r²SCAN run on FeCoSi2 (space group P21) (remark: 33% if the elements aren't told apart) finished: percentage of total facet area from the dominant form in the equilibrium morphology = 18 %
r²SCAN run on Nb4W5 (space group I4/mmm) (remark: 71% if the elements aren't told apart) finished: percentage of total facet area from the dominant form in the equilibrium morphology = 38 %
r²SCAN run on Ti3Co4Ga (space group R-3m) (remark: 65% if the elements aren't told apart) finished: percentage of total facet area from the dominant form in the equilibrium morphology = 34.1 %
r2SCAN+rVV10 run on La5Te4I (space group I4/m) (remark: 72% if the elements aren't told apart) finished: percentage of total facet area from the dominant form in the equilibrium morphology = 41 %
r²SCAN run on Zr8C4N3 (space group C2/m) (remark: 100% if the elements aren't told apart) finished: percentage of total facet area from the dominant form in the equilibrium morphology = 33 %
r2SCAN+rVV10 run on HfZr3N2 (space group Amm2) (remark: 43% if the elements aren't told apart) finished: percentage of total facet area from the dominant form in the equilibrium morphology = 22.9 %
r2SCAN+rVV10 run on Pr4SbTe3 (space group I4/mmm) (remark: 88% if the elements aren't told apart) finished: percentage of total facet area from the dominant form in the equilibrium morphology = 59 %
r²SCAN run on W4Mo5 (space group I4/mmm) (remark: 58% if the elements aren't told apart) finished: percentage of total facet area from the dominant form in the equilibrium morphology = 33 %
r2SCAN+rVV10 run on La5InTe4 (space group I4/m) (remark: 87% if the elements aren't told apart) finished: percentage of total facet area from the dominant form in the equilibrium morphology = 53 %
r²SCAN run on LiSc2O3 (space group Cmmm) (remark: 81% if the elements aren't told apart) finished: percentage of total facet area from the dominant form in the equilibrium morphology = 34 %
r²SCAN run on Mn5Fe5Si6 (space group Amm2) (remark: 27% if the elements aren't told apart) finished: percentage of total facet area from the dominant form in the equilibrium morphology = 18 %
r2SCAN+rVV10 run on Cu2HgSnTe3Se (space group Cm) (remark: 25% if the elements aren't told apart) finished: percentage of total facet area from the dominant form in the equilibrium morphology = 16 %
r2SCAN+rVV10 run on ScPt2In2 (space group Pmmn) (remark: 26% if the elements aren't told apart) finished: percentage of total facet area from the dominant form in the equilibrium morphology = 20 %
r²SCAN run on Fe3Co4Ge2 (space group P-3m1) (remark: 76% if the elements aren't told apart) finished: percentage of total facet area from the dominant form in the equilibrium morphology = 44 %
r²SCAN run on Ru2Ir (space group Cmcm) (remark: 49% if the elements aren't told apart) finished: percentage of total facet area from the dominant form in the equilibrium morphology = 36 %
r²SCAN run on TaVMo2B4 (space group Cm) (remark: 56% if the elements aren't told apart) finished: percentage of total facet area from the dominant form in the equilibrium morphology = 29 %